crystal	space group	case	theory	remark	result
otherwise H-covered Si(110)	-	reaction SiH3* → SiH* + H2(g) (elimination from an adsorbed fragment; the group's H leaves with one of its own H atoms) at two bonded surface atoms (Ge-SiH3 and Ge-H), 1.25 nm² cell	r2SCAN+rVV10	-	ZPE correction to the barrier -0.11 eV; ZPE(separated products) − ZPE(initial state) -0.18 eV
amorphous In-Ga-Zn oxide (In:Ga:Zn = 2:1:3)	-	In atom (bonded to 6 O; 2.49 Å from the defect) at interstitial H (charge -1; as a hydroxyl; nearest metals Zn at 2.3 Å, Zn at 2.4 Å, Zn at 2.5 Å, In at 2.5 Å and Zn at 2.7 Å)	LAK on r2SCAN geometries	such values missed their lab check, which had only other elements; a learned potential made the glass; it may ionize in a larger cell; metals trap two of the electrons, and in HSE06 such forms are almost never as stable as charge +1; includes a lasting rearrangement of the glass	¹¹⁵In NMR quadrupolar coupling parameter C_Q -152 MHz
InF3(01-12)	-	reaction In* + 3 F* + 3 Si(CH3)3(OCH3)(g) → In vacancy + In(OCH3)3(g) + 3 SiF(CH3)3(g) at a top In atom (originally bonded to 6 F), 1.17 nm² cell	HSE06-D3(BJ)//r2SCAN+rVV10	r2SCAN+rVV10 missed its lab check on which materials etch	overall reaction energy per removed atom 4.34 eV
hydrogen-terminated silicon (110) with one Si-H bond per top-layer atom	-	etch step (*Si)SiF3 + HF(g) + NH3(g) → *SiH + NH3(g) + SiF4(g) (HF breaking the last Si-Si back bond, with NH3 as the proton's relay; once the site has reacted with 2 HF), 1.25 nm² cell	transition-state theory on r2SCAN+rVV10	this method missed its lab check on barriers	log10 of the rate constant of crossing the barrier in s⁻¹ (from an intermediate, 25 °C) 5.7; log10 of the rate constant of crossing the barrier in s⁻¹ (from an intermediate, 250 °C) 9.2; log10 of the rate constant of crossing the barrier in s⁻¹ (from an intermediate, 600 °C) 11.0
La-doped wurtzite Al₀.₈₃Sc₀.₁₇N with La on 12.5% of cation sites	-	stress-free, one quasi-random Al34Sc8La6N48 cell	r2SCAN meta-GGA	-	static dielectric constant perpendicular to c at fixed strain 11.36; ε33^S (static) 14.88
amorphous SiO₂ with 4.1 OH/nm²	-	tricarbonyl(trimethylenemethane)ruthenium adsorbed, 1.45 nm² cell, gas at 10 Pa	transition-state theory on rev-vdW-DF2//r2SCAN+rVV10	not checked against measurements; one patch of a glass that a learned potential made; the reference surface relaxed to a lower form; the slab has a lower form	lg θeq for molecular adsorption at 250 °C, with no reactions considered -7.6
amorphous In-Ga-Zn-O (In:Ga:Zn = 1:1:4)	-	O atom (of a hydroxyl; neighbours Ga at 1.89 Å (which has 4 O), Zn at 2.05 Å (3 O), Zn at 2.26 Å (5 O); H at 0.976 Å; 0.98 Å from the defect) at interstitial H (charge -1; as a hydroxyl; nearest metals Zn at 2.4 Å, Zn at 2.5 Å, Ga at 2.5 Å, Ga at 2.8 Å and In at 3.2 Å)	LAK ΔSCF on r2SCAN geometries	a learned potential made the glass; it may ionize in a larger cell; metals trap two of the electrons, and in HSE06 such forms are almost never as stable as charge +1; includes a lasting rearrangement of the glass; without the cell's charged background, about 0.2 eV higher per unit of positive charge	ΔBE(O 1s) relative to the O mean in the defect-free film 1.59 eV
ordered Hf₀.₅Zr₀.₅O₂	Cmmm	lanthanum substitutional on hafnium	HSE06 hybrid DFT	a lower state may be missing; the carriers may be the host's own; a charge may not be stable; a further charge may be stable; not checked against measurements	highest stable defect charge state 1 e
gas-phase reaction NbCl5(NH2Me) → NbCl5 + MeNH2	-	-	a collision-limit estimate on ωB97M-V//PBE0-D3(BJ)	not checked against measurements	log10 of the upper-bound first-order rate constant (s⁻¹) in the high-pressure limit at 200 °C 4.8; log10 of the upper-bound first-order rate constant (s⁻¹) in the high-pressure limit at 300 °C 7.1; log10 of the upper-bound first-order rate constant (s⁻¹) in the high-pressure limit at 400 °C 8.7
N2H4 adsorbed on Pt(111)	-	-	rev-vdW-DF2	this method missed its lab check	binding energy to the surface (negative if bound) -1.53 eV; formation energy relative to NH₃(g) and H₂(g) 0.36 eV
a-HfO₂ with an areal fluorine density of 6.7×10¹⁴ cm⁻²	-	reaction Hf* + 4 F* + SiH4(g) → Hf vacancy + HfHF3(g) + SiH3F(g) at a top Hf atom (originally bonded to 5 F and 1 O), 1.19 nm² cell	ωB97M-V//r2SCAN+rVV10	r2SCAN+rVV10 missed its lab check on which materials etch; one patch of a glass that a learned potential made; the surface is metastable, as it has a lower form	overall reaction energy per removed atom 5.39 eV
bare Al(111)	-	Cl atom (bonded to Al) of intact adsorbed AlCl3, coverage 0.91 per nm²	r2SCAN on r2SCAN+rVV10 geometries	a charge-transfer final state, so the main line may lie higher	q_Bader(Cl) with the core hole (hole charge included) -0.05 e; increase in the adsorbate's Bader electron population with the core hole (an overestimate of the charge transfer) 0.67
bare Cu(111)	-	tricarbonyl(trimethylenemethane)ruthenium adsorbed on a full inhibitor layer of iodoethane (bound by EtI → C2H5* + I*; 2.7 per nm²), less one molecule per cell,, 1.48 nm² cell, gas at 10 Pa	transition-state theory on rev-vdW-DF2//r2SCAN+rVV10	not checked against measurements; with estimated vibrations	lg θeq for molecular adsorption at 250 °C, with no reactions considered -8.5
amorphous In-Ga-Zn-O (In:Ga:Zn = 1:1:2)	-	O atom (bonded to 1 In, 1 Ga and 2 Zn at 1.87 to 2.17 Å), defect-free, quenched sample 4	LAK on r2SCAN geometries	such values missed their lab check; a learned potential made the glass	¹⁷O QCC (C_Q) 2.23 MHz
two-atom system of uncharged In and Pt in free space	-	lowest electronic state found, classical scattering by the repulsive part of the potential, by centre-of-mass energy	scalar-relativistic CCSD(T)	not checked against measurements	σm at 100 eV 5.64 Å²; σm at 300 eV 3.72 Å²
clean (10-10) surface of AlN	-	C atom (bonded to 3 H and Ga, and to Al of the surface) of intact adsorbed GaMe3, coverage 1.08 per nm²	HSE06 ΔSCF on r2SCAN+rVV10 geometries	not checked against measurements; partly dissociated, with a bond stretched by over 18%; at best metastable, as a reacted form is lower	EB(C 1s) − EB(C 1s, C bonded to 3 H and Ga in gas-phase GaMe3) -0.97 eV